Crystal; Symmetry; Functional; Result; experiment
CsPbH3; Pm-3m; r2SCAN+rVV10; net spin moment 0.00 μB/atom; -
rhombohedral InF3; R-3c; r2SCAN+rVV10; "mass per unit volume 5.11 g/cm3; formation energy with respect to competing phases 9 meV/atom; cohesive energy of the solid 4.16 eV per atom"; density 4.39 g/cm³ (hexagonal, 298 K), cohesive energy 4.31 eV per atom (heats of formation)